{"formula": "ThTl2F6", "sg": "P-62m, No. 189", "case": "neutral Tl vacancy (V_Tl), 27-site supercell, all Δμ = 0 relative to the elemental phases", "xc": "HSE06", "remark": "doubtful: it includes the strain energy of another functional's geometry", "formation energy [eV]": 3.6}
{"formula": "CaLaPTe", "sg": "R3m, No. 160", "case": "neutral La vacancy (V_La), 28-site supercell, all Δμ = 0 relative to the elemental phases", "xc": "AM05", "remark": "doubtful: it includes the strain energy of another functional's geometry", "formation energy [eV]": 7.2}
{"formula": "CaLa3Te4", "sg": "Cmmm", "case": "neutral Te vacancy (next to 1 Ca and 5 La), 32-atom cell, from the pure elements", "xc": "HSE06", "remark": "doubtful: it includes the strain energy of another functional's geometry", "formation energy [eV]": 4.2}
{"formula": "ordered Hf1.5Zr0.5CN", "sg": "C2/m, No. 12", "case": "neutral Hf vacancy (V_Hf) (next to 2 C and 4 N), 32-site supercell, all Δμ = 0 relative to the elemental phases", "xc": "r2SCAN", "formation energy [eV]": 4.3}